C4Cl3CoO4Si (R3), +1.5% uniaxial strain along [11-20], other dimensions held by r2SCAN+rVV10 → average electron effective mass 7.10 m0
beta-SrGeP2O8 by PBEsol → average electron effective mass 0.64 m0
Ruddlesden-Popper Sr2SnO4 (I4/mmm, No. 139), at 3 GPa by mBJ → average electron effective mass 0.45 m0
GeO2 (P21/c, No. 14) by optB86b-vdW → average electron effective mass 0.52 m0